Calculated properties

r²SCAN predicts that tetragonal GaNi$_2$LaSi (I4mm) has a density of 6.91 g/cm³, a cohesive energy of 4.82 eV/atom and a states at Fermi level of 0.82 per eV per atom. r2SCAN+rVV10 gives cubic Ba$_2$NaSb (Fm-3m) a density of 4.55 g/cm³, an energy above competing phases of 145 meV/atom, a cohesive energy of 2.80 eV/atom and a states at Fermi level of 0.50 per eV per atom. r2SCAN+rVV10 gives AgSnSbTe3 (Imm2) a density of 6.97 g/cm³, an energy above competing phases of 22 meV/atom, a cohesive energy of 2.98 eV/atom and a states at Fermi level of 0.10 per eV per atom. r2SCAN+rVV10 predicts that RbTl3Br4 (Pm-3m) (no spin) has a density of 5.74 g/cm³ and a cohesive energy of 2.91 eV/atom. r2SCAN+rVV10 predicts that monoclinic Rb$_4$C$_{13}$N$_2$ (P2/m) has a density of 2.93 g/cm³, an energy above competing phases of 20 meV/atom, a cohesive energy of 6.13 eV/atom and a states at Fermi level of 0.25 per eV per atom. r2SCAN+U+rVV10 gives triclinic LiMnO$_5$As (P-1) a density of 4.41 g/cm³ and an energy above competing phases of 40 meV/atom. r²SCAN predicts that cubic BiPt$_3$ (Pm-3m) has a density of 18.57 g/cm³, a cohesive energy of 4.75 eV/atom and a states at Fermi level of 0.872 per eV per atom. r²SCAN predicts that tetragonal CuAgK$_2$F$_6$ (P4/mmm) has a density of 4.12 g/cm³, an energy above competing phases of 14 meV/atom, a cohesive energy of 3.60 eV/atom and a states at Fermi level of 0.11 per eV per atom. r²SCAN gives monoclinic AlSrSbTe$_4$ (P2$_1$/m) a density of 4.81 g/cm³, an energy above competing phases of 83 meV/atom and a cohesive energy of 3.19 eV/atom. r²SCAN gives cubic OsGd$_2$Li (Fm-3m) a density of 10.01 g/cm³, an energy above competing phases of 4 meV/atom, a cohesive energy of 4.58 eV/atom and a states at Fermi level of 0.48 per eV per atom. PBE gives orthorhombic AlY$_2$Ge$_2$ (Immm) a density of 5.40 g/cm³, an energy above competing phases of 5 meV/atom, a cohesive energy of 4.61 eV/atom and a states at Fermi level of 0.53 per eV per atom. r²SCAN predicts that TiCu2 (I4/mmm) has a density of 7.35 g/cm³, an energy above competing phases of 11 meV/atom, a cohesive energy of 4.27 eV/atom and a states at Fermi level of 0.30 per eV per atom.